First-principles data

1. RbCuSb2Te4 (space group P2_1/m, monoclinic): r2SCAN+rVV10 E_f -0.31 eV per atom
2. RbKMn2P2 (space group P4mm): r2SCAN E_f -0.67 eV per atom
3. monoclinic MgWO4, spin-restricted: r2SCAN E_f -2.65 eV per atom; vs expt.: MgWO4 (monoclinic, P2/c): formation enthalpy = -1533.9 kJ/mol (298 K)
4. Ti2Si (space group I4/mcm): PBE E_f -0.68 eV per atom
5. TlOsO4 (space group I4_1/a, tetragonal): r2SCAN E_f -1.02 eV per atom
6. Pb2LuTaO6 (space group R3): r2SCAN E_f -2.60 eV per atom
7. MnV2O6 (space group I4122): PBE E_f -2.14 eV per atom; vs expt.: MnV2O6 (C2/m): formation enthalpy = -477.9 kcal/mol (298 K, calorimetry)
8. Rb2TlInSe4 (space group I-42m, tetragonal): r2SCAN+rVV10 E_f -0.96 eV per atom
9. Y3Au2HgIn3 (space group P-62m, hexagonal): r2SCAN E_f -0.75 eV per atom
10. TaAlB4 (space group P6/mmm): r2SCAN E_f -0.38 eV per atom
11. LaF3 (space group P6_3/mmc, hexagonal): r2SCAN+rVV10 E_f -4.54 eV per atom; vs expt.: LaF3 (P-3c1): formation enthalpy = -1732 kJ/mol
12. As2OS2 (space group Cm): r2SCAN+rVV10 E_f -0.42 eV per atom
13. CaFe2O2Se2 (space group P2_1/c, monoclinic): r2SCAN E_f -1.52 eV per atom
14. CsLa2GaO5 (space group I4/mcm): HSE06 E_f -2.66 eV per atom
15. Lu2CuRuO6 (space group P2_1/c, monoclinic): r2SCAN E_f -2.40 eV per atom
16. SrNi3Pd2Si3 (space group Cmcm, orthorhombic), spin-restricted: r2SCAN E_f -0.60 eV per atom
17. KAgHgS2 (space group I-4m2, tetragonal): r2SCAN E_f -0.54 eV per atom
18. NaBiTi2O6 (space group R3): r2SCAN+rVV10 E_f -2.70 eV per atom
19. Rb2AgBi (space group Cmcm): r2SCAN+rVV10 E_f -0.39 eV per atom
20. Y2PtTe2 (space group P-3m1): PBE E_f -1.05 eV per atom
21. Li3IrO4 (space group P-1, triclinic): PBE E_f -1.48 eV per atom
22. Ruddlesden-Popper Ba2ZrO4: r2SCAN+rVV10 E_f -3.45 eV per atom
23. RbCd4S4Br (space group P3m1, trigonal): r2SCAN E_f -0.98 eV per atom
24. KNi2GeP (space group Cm): r2SCAN E_f -0.42 eV per atom
25. LiMnO(SO4) (space group Cc, monoclinic): r2SCAN E_f -1.86 eV per atom
26. NaBiMgIrO6 (space group P2_1, monoclinic): r2SCAN E_f -1.54 eV per atom
27. LuCu2ScS4 (space group Pmc2_1, orthorhombic): r2SCAN E_f -1.51 eV per atom
28. Ba9Pd (space group P2_1/m, monoclinic): r2SCAN E_f -0.12 eV per atom
29. SrNi2As2 (space group P4/nmm, tetragonal): r2SCAN E_f -0.70 eV per atom
30. Rb3Mn2OsH9 (space group R-3m, rhombohedral): r2SCAN+rVV10 E_f -0.24 eV per atom
31. Co2ZnGe (space group Fm-3m, cubic): PBE E_f -0.12 eV per atom
32. Li2SiF6 (space group P4_2/m, tetragonal): r2SCAN E_f -3.33 eV per atom; vs expt.: Li2SiF6 (P321): formation enthalpy = -688.9 kcal/mol, or -3.319 eV/atom (298 K)